{"compound": "Al2Te5", "space_group": "C2/c, no. 15", "method": "rVV10", "density [g/cm³]": 4.905, "mean distance to the nearest neighbour [Å]": 2.708, "lattice constant a [Å]": 16.21, "lattice constant b [Å]": 4.243, "lattice constant c [Å]": 41.51, "β of the conventional cell [°]": 100.2}
{"compound": "Mg2LuTaO6", "space_group": "R3", "method": "MACE-MPA-0 (machine-learned potential)", "remark": "without LO-TO splitting", "top optical phonon [cm⁻¹]": 745}